First-principles data

Formula; Space group; Case; Method; Result
Ti₂CrCN₂; Immm, #71; (010) facet, 8.3 Å thick layer; r²SCAN; magnetic moment per atom 0.45 μ_B/atom
SnAs; R3m; sheet, 1 layer; PBEsol+D3; CBM depth below vacuum 4.14 eV
Ca2Pd2CuGe3; Pm; -; r²SCAN; "c-axis lattice parameter 8.919 Å; density 6.184 g/cm^3; avg. NN distance rNN 2.603 Å; average distance between Ca and its 14 nearest neighbours 3.233 Å"
benitoite-type BaSi₄O₉; -; ruthenium dopant on a silicon site (Ru_Si) (4-fold site), 1 of 8 replaced; HSE; "length of lattice vector a 6.495 Å; c-axis lattice parameter 9.449 Å; ⟨dNN⟩ (dopant site, 4-fold coordination) 1.879 Å; change in average atomic volume 2.434 %"